orthorhombic sodium metaantimonate [Cmcm, #63], uniaxially strained by +2% along [010], zero transverse strain; HSE06@PBE; calculated minimum vertical band gap: 2.271 eV [measured: unstrained NaSbO3 (ilmenite, R-3): band gap = 3.6 eV]